At the DFT (LDA) level, BaPbSnBiO6 (space group F-43m, #216) shows a density of states within about 0.2 eV of the Fermi energy of 0.110 states/eV per atom.
According to hybrid DFT (HSE06), Al2GeSe (space group I-42d, #122) (-0.8% (001) biaxial strain) has a calculated Eg^dir of 2.039 eV, a harmonic mean of the directional hole effective masses of 0.482 mₑ, a strain energy of 1.052 meV atom⁻¹ and an average in-plane stress (tensile positive) of -0.819 GPa.
According to r2SCAN+rVV10, Pd9SnPb2 (space group P-3m1, #164) has a density of states within about 0.4 eV of the Fermi energy of 0.447 states/eV per atom.
According to DFT (LDA), SnVS2Se2 (space group P-3m1, #164) (remark: without LO-TO splitting) has a highest Γ-point phonon frequency of 369 cm-1.
According to r2SCAN+D3(BJ), scandium disilicide (space group Cmcm, #63) (sheared by +1.5% between the [010] and [100] axes) has a density of states within about 0.2 eV of the Fermi energy of 0.346 states/eV per atom, a strain energy of 1.023 meV atom⁻¹ and a σ_shear of 1.308 GPa.
At the EV93 level, Pt2Al3 (space group P-3m1, #164) (-1% [11-20] uniaxial strain) shows a density of states within about 0.2 eV of the Fermi energy of 0.173 states/eV per atom.
At the DFT (r2SCAN) level, α-TeVO4 (space group P21/c) (+1.5% biaxial strain in the (100) plane, other dimensions held) shows a largest on-site spin moment of 1.042 μB, a strain energy of 3.410 meV atom⁻¹ and an average in-plane stress (tensile positive) of 3.243 GPa.
At the DFT (r2SCAN) level, KReF6 (space group Fm-3m) shows a near-EF spin polarization of 100 % and a largest on-site spin moment of 1.686 μB.
According to DFT-PBEsol, HfZrCuAgSn4 (space group Pmm2, #25) has an enthalpy of formation of -0.3 eV/atom.
According to PET-OMat-S (machine-learned potential), Ag8Al2P (space group C2/m, #12) has a bulk elastic modulus of 81 GPa.
At the DFT (LDA) level, tungsten diarsenide (space group Cmc2_1, #36) shows a calculated VBM–CBM gap of 0.0 eV.
According to SevenNet-0 (machine-learned potential), CeCu2Al3 (space group P6/mmm, #191) (remark: without LO-TO splitting) has a highest Γ-point phonon frequency of 417 cm-1.
According to rev-vdW-DF2, Br3F (space group Cmc2_1, #36) (under 4 GPa pressure) has a CBM effective mass of 0.35 mₑ.
According to DFT-PBEsol, SrZnF4 (space group I4_1/a, #88) (+1% (100) biaxial strain) has a strong optical absorption onset E_onset at 10 μm⁻¹ of 6.159 eV, a reflectance (589 nm) of 4.567 %, an index of refraction at 589 nm of 1.544, an optical constant k at λ = 589 nm of 0.000, an index of refraction at 193 nm of 1.731 and an optical constant k at λ = 193 nm of 0.179. As measured, unstrained SrZnF4 (I41/a) has a refractive index of 1.455 (at 589 nm, mean index of uniaxial crystal).
According to DFT (r2SCAN), YAl5B2N8 (space group P3m1, #156) has an enthalpy of formation of -1.2 eV/atom.
At the DFT (r2SCAN) level, TlGaF6 (space group R-3, #148) (in the InGaF6 lattice) (remark: doubtful: two programs disagree under PBEsol) shows a Poisson's ratio νH in the Hill approximation of 0.248.